First-principles data

Formula; Space group; Case; Functional; Result
scandium tin selenide Sc2SnSe5; C2/m; -; r2SCAN+rVV10; volume 25.2 Å³ per atom
intermetallic LiPtAl; P63/mmc; -; a learned potential, on a structure that the potential relaxed and DFT didn't; "volume by a learned potential, on a structure that it relaxed and DFT didn't 14.17 Å³ per atom; formation energy by a learned potential, on a structure that it relaxed and DFT didn't -0.772 eV per atom; energy above rivals by a learned potential, on a structure that it relaxed and DFT didn't 78 meV per atom"
Rh(NO2)3; R-3; -; derived from VASP (r2SCAN) and from the RPA on formation and cohesion (on r2SCAN's orbitals); disagreement between the RPA's formation energy and the functional's 0.17 eV per atom
MAX-phase Cr2GaN; -; double counting: fixed, bands: pbesol, kelvin: 600; PBEsol+DMFT at 600 K with a fixed double counting, paramagnetic; "paramagnet's gap by DMFT 0.0 eV; mass enhancement by DMFT 2.04; electronic heat capacity coefficient γ by DMFT, per formula unit 22.4 mJ/(mol K²); paramagnet's largest lasting local moment along one axis by DMFT 0.92 μB; largest instantaneous local moment along one axis by DMFT 2.19 μB"